DFT-PBEsol run on NbMo [Pm-3m], (110) facet, 11.4 Å thick film (remark: doubtful: it includes the strain energy of another functional's geometry) finished: E_surf = 2.87 J m⁻²